Simulation summary

* CoSi [P213], I migration by the interstitial mechanism, at rest I takes a site of Si and pushes that atom out, at the highest saddle for diffusion in three dimensions, I next to 4 Co and 2 Si, host Co/Si displaced off the lattice sites: DFT-r2SCAN lowest of the three local vibrational mode energies of I (host atoms fixed) 25 meV, energy quantum of the second-highest of the three localised iodine vibrations with the host held fixed 30 meV, highest vibrational mode energy ħω of I (host atoms fixed) 33 meV